Formula & Space group & Case & Method & Remark & Surface formation energy [J m-2] \\
\hline
stannite HgCu$_2$GeTe$_4$ (100) & No. 121 & 6.1 Å thick film & LDA & doubtful: it includes the strain energy of another functional's geometry & 0.60 \\
GaIn$_2$Sc$_2$N$_5$ (100) & No. 12 & 9.2 Å thick film & PET-OMat-S+D3(BJ) (machine-learned potential) & - & 2.77 \\